1. NiCuIn<sub>3</sub> (P3m1, no. 156), neutral point defect Cu<sub>Ni</sub>, 30 atoms per supercell, pure elements as reference: GGA-PBEsol formation energy 0.71 eV
2. Mg3Cd2HgTe6 (Cm), neutral Mg-on-Cd antisite (site 2 of 2), 36-atom cell, from the pure elements: HSE formation energy -0.89 eV
3. IrCo<sub>3</sub>Ni<sub>4</sub> (C2/m, no. 12), neutral point defect Co<sub>Ir</sub>, 32 atoms per supercell, pure elements as reference: MACE-MPA-0 (machine-learned potential) formation energy -0.21 eV
4. Mg<sub>2</sub>RhBiO<sub>6</sub> (R3, no. 146), neutral point defect Bi<sub>Mg</sub> (site 2 of 2), 40 atoms per supercell, pure elements as reference: SevenNet-0+D3(BJ) (machine-learned potential) formation energy 2.92 eV
5. LaPdCd (P31m, no. 157), neutral point defect Pd<sub>i</sub>, 27 atoms per supercell, pure elements as reference: optPBE-vdW (remark: doubtful: it includes the strain energy of another functional's geometry) formation energy 1.01 eV
6. Al<sub>5</sub>PAs<sub>2</sub>Sb<sub>2</sub> (R3m, no. 160), neutral point defect V<sub>Al</sub> (site 1 of 5), 40 atoms per supercell, pure elements as reference: HSE (remark: doubtful: it includes the strain energy of another functional's geometry) formation energy 4.12 eV
7. Cd<sub>2</sub>Hg<sub>2</sub>STe<sub>3</sub> (Pmm2, no. 25), neutral point defect V<sub>Hg</sub> (next to 4 Te), 32 atoms per supercell, pure elements as reference: BEEF-vdW (remark: doubtful: it includes the strain energy of another functional's geometry) formation energy 0.52 eV
8. Pd<sub>6</sub>Sn<sub>2</sub>Te (P-62m, no. 189), neutral point defect V<sub>Sn</sub>, 27 atoms per supercell, pure elements as reference: r2SCAN-L (remark: doubtful: it includes the strain energy of another functional's geometry) formation energy 1.57 eV
9. In<sub>3</sub>GaSe<sub>2</sub>S<sub>2</sub> (Pm, no. 6), neutral point defect Ga<sub>In</sub> (next to 1 In, 1 S and 2 Se), 32 atoms per supercell, pure elements as reference: rVV10 formation energy -0.20 eV
10. In<sub>3</sub>Al<sub>5</sub>PAs<sub>7</sub> (Pm, no. 6), neutral point defect P<sub>i</sub>, 32 atoms per supercell, pure elements as reference: GGA-PBEsol formation energy 2.70 eV
11. Hf3WAl8 (Cm), neutral Hf-on-Al antisite (site 1 of 4), 36-atom cell, from the pure elements: GGA-PBEsol formation energy 1.12 eV
12. Ca<sub>2</sub>Cu<sub>4</sub>ZnGa<sub>3</sub> (P-4m2, no. 115), neutral point defect V<sub>Cu</sub> (site 3 of 3), 30 atoms per supercell, pure elements as reference: PET-OMAD-S (machine-learned potential) formation energy 0.50 eV
13. V<sub>3</sub>Mo<sub>4</sub> (R-3, no. 148), neutral point defect Vac<sub>V</sub>, Mo-rich case, periodic cell with 28 atoms: r²SCAN formation energy 3.49 eV
14. CoPdNiSi<sub>6</sub> (P3m1, no. 156), neutral point defect Pd<sub>Co</sub>, 36 atoms per supercell, pure elements as reference: GGA-PBEsol formation energy 1.35 eV
15. Na<sub>2</sub>AgP (Cmcm, no. 63), neutral point defect Ag<sub>i</sub>, 32 atoms per supercell, pure elements as reference: rev-vdW-DF2 (remark: doubtful: it includes the strain energy of another functional's geometry) formation energy 1.52 eV
16. GaGeSe (R-3m, no. 166), neutral point defect Ge<sub>i</sub>, 24 atoms per supercell, pure elements as reference: rVV10 (remark: doubtful) formation energy 2.10 eV
17. Ge<sub>6</sub>SSe<sub>3</sub>Te<sub>2</sub> (P3m1, no. 156), neutral point defect S<sub>Se</sub> (site 2 of 3), 36 atoms per supercell, pure elements as reference: PBEsol+SOC (remark: doubtful: it includes the strain energy of another functional's geometry) formation energy 0.06 eV
18. NaGeP (R3m), neutral P vacancy, 48-atom cell, from the pure elements: PET-OMat-S (machine-learned potential) formation energy 2.14 eV
19. Ta<sub>3</sub>W<sub>4</sub>Mo<sub>2</sub> (P-3m1, no. 164), neutral point defect V<sub>Mo</sub>, 36 atoms per supercell, pure elements as reference: GGA-PBEsol formation energy 5.17 eV
20. Ga<sub>4</sub>AlSb<sub>5</sub> (Cm, no. 8), neutral point defect V<sub>Sb</sub> (site 4 of 5), 30 atoms per supercell, pure elements as reference: WC (remark: doubtful: it includes the strain energy of another functional's geometry) formation energy 2.62 eV
21. InGa4Al2P7 (R3m), neutral P vacancy (site 1 of 7), 42-atom cell, from the pure elements: SevenNet-0+D3(BJ) (machine-learned potential) formation energy 2.02 eV
22. RuRhAl<sub>12</sub> (Amm2, no. 38), neutral point defect V<sub>Rh</sub>, 56 atoms per supercell, pure elements as reference: r²SCAN formation energy 3.83 eV
23. SiGe (Pmm2, no. 25), neutral point defect V<sub>Si</sub> (site 4 of 5), Ge-rich case, periodic cell with 64 atoms: GGA-PBEsol (remark: doubtful: a label or description may not fit the structure that was computed) formation energy 2.91 eV
24. Fr<sub>2</sub>LiInCl<sub>6</sub> (Fm-3m, no. 225), neutral point defect Kr<sub>i</sub>, 40 atoms per supercell, pure elements as reference: HSE (remark: doubtful: it includes the strain energy of another functional's geometry) formation energy 2.80 eV
25. Sc<sub>3</sub>CuO (Cmcm, no. 63), neutral point defect V<sub>Cu</sub>, 30 atoms per supercell, pure elements as reference: MACE-MPA-0 (machine-learned potential) formation energy 1.11 eV
26. alpha-CaB<sub>2</sub>H<sub>8</sub> (Fddd, no. 70), neutral point defect Li<sub>i</sub>, 44 atoms per supercell, pure elements as reference: HSE (remark: doubtful: it includes the strain energy of another functional's geometry) formation energy 1.32 eV
27. Mn<sub>2</sub>CoNi<sub>5</sub> (P4/mmm, no. 123), neutral point defect V<sub>Mn</sub> (next to 12 Ni), 32 atoms per supercell, pure elements as reference: GGA-PBEsol formation energy 2.24 eV
28. Zr<sub>5</sub>BSn<sub>3</sub> (P6<sub>3</sub>/mcm, no. 193), neutral point defect V<sub>Zr</sub> (17-fold site), 36 atoms per supercell, pure elements as reference: r2SCAN-L (remark: doubtful: it includes the strain energy of another functional's geometry) formation energy 4.20 eV
29. TaO<sub>2</sub>F (Imma, no. 74), neutral point defect V<sub>Ta</sub>, 32 atoms per supercell, pure elements as reference: HSE (remark: doubtful: it includes the strain energy of another functional's geometry) formation energy 16.61 eV
30. Ta<sub>3</sub>Nb<sub>2</sub>N<sub>5</sub> (P-6m2, no. 187), neutral point defect V<sub>N</sub> (next to 6 Nb), 40 atoms per supercell, pure elements as reference: r2SCAN+SOC formation energy 4.87 eV
31. CsCuBr<sub>3</sub> (C222<sub>1</sub>, no. 20), neutral point defect V<sub>Cu</sub>, 40 atoms per supercell, pure elements as reference: GGA-PBEsol (remark: doubtful) formation energy 1.47 eV
32. Cs<sub>2</sub>TiBr<sub>5</sub>I (I4mm, no. 107), neutral point defect V<sub>Cs</sub>, 36 atoms per supercell, pure elements as reference: r2SCAN+rVV10 formation energy 5.19 eV